PBEsol predicts that the (0001) dhcp Al surface (16.4 Å film) has an avg. NN distance rNN of 2.834 Å, a film thickness measured between the outermost atomic centers of 14.15 Å and a smallest interatomic separation of 2.834 Å.
PBEsol gives a (001) film of AuSn4 (about 10 Å thick, with Sb for the outermost Sn) an avg. NN distance rNN of 2.789 Å, a thickness t measured between outermost atomic centres of 8.584 Å and a nearest-neighbour distance from a substitution site to the rest of the slab of 2.714 Å.
r²SCAN+D3(BJ) gives a nanosheet of Hf3SSe3Te2 in Cm, no. 8 (1 layer) an avg. NN distance rNN of 2.665 Å, a thickness t measured between outermost atomic centres of 3.362 Å, a lattice constant a of 3.808 Å and a unit-cell edge length b of 19.76 Å.
PBE predicts that the (10-10) surface of CuNiTe2 in P-3m1 (14.3 Å film) has an avg. NN distance rNN of 2.629 Å, a film thickness measured between the outermost atomic centers of 13.12 Å and a smallest interatomic separation of 2.565 Å.
PBE predicts that the (10-10) Tl4V2O7 surface in P-3m1, no. 164 (5.3 Å film) has an avg. NN distance rNN of 1.973 Å, a film thickness measured between the outermost atomic centers of 3.529 Å and a smallest interatomic separation of 1.643 Å.
PBE predicts that the (11-20) KTiS2 surface in R-3m, no. 166 (5.5 Å film) has an avg. NN distance rNN of 2.575 Å, a film thickness measured between the outermost atomic centers of 4.741 Å and a smallest interatomic separation of 2.336 Å.
PBEsol gives the (010) FeNiB2 surface in Pmn2_1, no. 31 (5.1 Å film) (remark: doubtful) an avg. NN distance rNN of 1.916 Å, a film thickness measured between the outermost atomic centers of 3.955 Å and a smallest interatomic separation of 1.811 Å.
LDA predicts that the (110) surface of half-Heusler TiPtGe in F-43m (10.4 Å film) has an avg. NN distance rNN of 2.492 Å, a film thickness measured between the outermost atomic centers of 8.314 Å and a smallest interatomic separation of 2.449 Å.
PBEsol gives a sheet of NbWTe3S an avg. NN distance rNN of 2.578 Å, a thickness t measured between outermost atomic centres of 3.886 Å, a lattice constant a of 3.346 Å, a unit-cell edge length b of 6.013 Å, an average distance between S and its 3 nearest neighbours of 2.404 Å and an average distance between Te and its 3 nearest neighbours of 2.763 Å.
r2SCAN gives the (11-20) Rb2PdC2 surface in P-3m1, no. 164 (10.7 Å film) an avg. NN distance rNN of 2.089 Å, a film thickness measured between the outermost atomic centers of 8.251 Å and a smallest interatomic separation of 1.265 Å.
r2SCAN predicts that the (100) BaZn2P2 surface in I4/mmm, no. 139 (4.0 Å film) has an avg. NN distance rNN of 2.473 Å, a film thickness measured between the outermost atomic centers of 3.812 Å and a smallest interatomic separation of 2.312 Å.
PBEsol gives the (11-20) Y2ScGaN4 surface in R3m, no. 160 (8.2 Å film) an avg. NN distance rNN of 2.131 Å, a film thickness measured between the outermost atomic centers of 6.969 Å and a smallest interatomic separation of 1.925 Å.
PBE predicts that a (010)-cut slab of ZrO2 (about 8 Å thick, with Sn for the outermost Zr) has an avg. NN distance rNN of 2.027 Å, a thickness t measured between outermost atomic centres of 7.011 Å and a nearest-neighbour distance from a substitution site to the rest of the slab of 1.935 Å.
PBE gives the (0001) surface of InCu3O2 in R-3m (13.1 Å film) an avg. NN distance rNN of 1.964 Å, a film thickness measured between the outermost atomic centers of 10.73 Å and a smallest interatomic separation of 1.850 Å.
PBEsol gives the (10-10) surface of h-ZrRuP in P-62m (11.1 Å film) an avg. NN distance rNN of 2.502 Å, a film thickness measured between the outermost atomic centers of 9.867 Å and a smallest interatomic separation of 2.401 Å.
PBE gives the (11-20) CdZnTe2 surface in P3m1, no. 156 (9.0 Å film) an avg. NN distance rNN of 2.676 Å, a film thickness measured between the outermost atomic centers of 7.453 Å and a smallest interatomic separation of 2.600 Å.
PBEsol gives the (010) TaNbW2Si8 surface in Cmm2, no. 35 (12.0 Å film) an avg. NN distance rNN of 2.546 Å, a film thickness measured between the outermost atomic centers of 10.37 Å and a smallest interatomic separation of 2.494 Å.
PBEsol gives the (11-20) NaCrSe2 surface in R-3m, no. 166 (3.7 Å film) an avg. NN distance rNN of 2.519 Å, a film thickness measured between the outermost atomic centers of 2.157 Å and a smallest interatomic separation of 2.391 Å.
PBE gives the (100) TaVO5 surface in Pmn2_1, no. 31 (5.6 Å film) an avg. NN distance rNN of 1.763 Å, a film thickness measured between the outermost atomic centers of 4.949 Å and a smallest interatomic separation of 1.604 Å.
LDA predicts that the (11-20) surface of CdHgTe2 in P3m1 (6.8 Å film) has an avg. NN distance rNN of 2.741 Å, a film thickness measured between the outermost atomic centers of 4.921 Å and a smallest interatomic separation of 2.719 Å.
r2SCAN gives the (11-20) TaWN2 surface in P-6m2, no. 187 (5.8 Å film) an avg. NN distance rNN of 2.091 Å, a film thickness measured between the outermost atomic centers of 4.220 Å and a smallest interatomic separation of 2.035 Å.
PBEsol gives a nanosheet of Al3GaTe2SeS an avg. NN distance rNN of 2.468 Å, a thickness t measured between outermost atomic centres of 5.293 Å, a lattice constant a of 3.848 Å, a unit-cell edge length b of 6.627 Å, an average distance between Ga and its 4 nearest neighbours of 2.538 Å and an average distance between Al and its 4 nearest neighbours of 2.526 Å.
r2SCAN predicts that the (11-20) surface of HgZnTe2 in R3m (11.1 Å film) has an avg. NN distance rNN of 2.668 Å, a film thickness measured between the outermost atomic centers of 9.674 Å and a smallest interatomic separation of 2.596 Å.
PBEsol predicts that the (11-20) Hg2PBr surface in R3m, no. 160 (6.4 Å film) has an avg. NN distance rNN of 2.462 Å, a film thickness measured between the outermost atomic centers of 4.895 Å and a smallest interatomic separation of 2.383 Å.
PBEsol predicts that the (100) surface of Ge3C in P-4m2 (12.7 Å film) has an avg. NN distance rNN of 2.144 Å, a film thickness measured between the outermost atomic centers of 12.43 Å and a smallest interatomic separation of 1.932 Å.
PBE predicts that the (001) surface of PdSi in P213 (7.3 Å film) has an avg. NN distance rNN of 2.480 Å, a film thickness measured between the outermost atomic centers of 5.532 Å and a smallest interatomic separation of 2.431 Å.
PBEsol predicts that the (10-10) wurtzite HgSe surface (11.3 Å film) has an avg. NN distance rNN of 2.610 Å, a film thickness measured between the outermost atomic centers of 9.254 Å and a smallest interatomic separation of 2.547 Å.
PBEsol gives the (001) rock-salt BaSe surface (9.8 Å film) an avg. NN distance rNN of 3.241 Å, a film thickness measured between the outermost atomic centers of 6.522 Å and a smallest interatomic separation of 3.221 Å.
r2SCAN predicts that the (111) cuprite-type Ag2O surface (8.1 Å film) has an avg. NN distance rNN of 2.063 Å, a film thickness measured between the outermost atomic centers of 6.762 Å and a smallest interatomic separation of 2.032 Å.
PBEsol predicts that the (11-20) MgZn2O3 surface in P3m1, no. 156 (8.1 Å film) has an avg. NN distance rNN of 1.917 Å, a film thickness measured between the outermost atomic centers of 6.500 Å and a smallest interatomic separation of 1.846 Å.
PBEsol predicts that the (100) IrPtSi2 surface in Pmn2_1, no. 31 (7.1 Å film) has an avg. NN distance rNN of 2.341 Å, a film thickness measured between the outermost atomic centers of 5.224 Å and a smallest interatomic separation of 2.300 Å.
PBEsol gives the (010) surface of PtPdSe4 in P21/c (5.9 Å film) an avg. NN distance rNN of 2.377 Å, a film thickness measured between the outermost atomic centers of 4.667 Å and a smallest interatomic separation of 2.373 Å.